calcium silver silicide Ca2AgSi3 (Fmmm, No. 69) / isotropic Eliashberg theory in r2SCAN / r2SCAN-based critical temperature within the isotropic Migdal–Eliashberg formalism: 0.0 K
YBeBr (P-3m1) / isotropic Eliashberg theory in r2SCAN / r2SCAN-based critical temperature within the isotropic Migdal–Eliashberg formalism: 2.9 K
PdAg2 (I4/mmm) / isotropic Eliashberg theory in r2SCAN / r2SCAN-based critical temperature within the isotropic Migdal–Eliashberg formalism: 0.0 K
intermetallic ScRu2Al (Fm-3m, No. 225) / isotropic Eliashberg theory in r2SCAN / r2SCAN-based critical temperature within the isotropic Migdal–Eliashberg formalism: 2.7 K
copper beryllium phosphide Cu3BeP2 (P-4m2, No. 115) / isotropic Eliashberg theory in r2SCAN / r2SCAN-based critical temperature within the isotropic Migdal–Eliashberg formalism: 0.4 K
intermetallic Zr2Mo3Al (P6_3/mmc, No. 194) / isotropic Eliashberg theory in r2SCAN / r2SCAN-based critical temperature within the isotropic Migdal–Eliashberg formalism: 2.4 K
sodium lanthanum copper antimonide NaLaCu2Sb2 (P-6m2, No. 187) / isotropic Eliashberg theory in r2SCAN / r2SCAN-based critical temperature within the isotropic Migdal–Eliashberg formalism: 0.0 K
cubic Al3Ti / isotropic Eliashberg theory in r2SCAN / r2SCAN-based critical temperature within the isotropic Migdal–Eliashberg formalism: 0.0 K
CsCl-type OsTi / isotropic Eliashberg theory in r2SCAN / r2SCAN-based critical temperature within the isotropic Migdal–Eliashberg formalism: 0.0 K; vs observed: superconducting temperature = 0.46 K (B2)
lithium aluminum boride LiAl2B4 (Immm, No. 71) / isotropic Eliashberg theory in r2SCAN / r2SCAN-based critical temperature within the isotropic Migdal–Eliashberg formalism: 0.0 K
lanthanum silicide LaSi2 (P6/mmm, No. 191) / isotropic Eliashberg theory in r2SCAN / r2SCAN-based critical temperature within the isotropic Migdal–Eliashberg formalism: 12.7 K; vs observed: LaSi2 (tetragonal, I41/amd): superconducting temperature = 2.3 K
intermetallic Zr2TcIr (Fm-3m, No. 225) / isotropic Eliashberg theory in r2SCAN / r2SCAN-based critical temperature within the isotropic Migdal–Eliashberg formalism: 0.0 K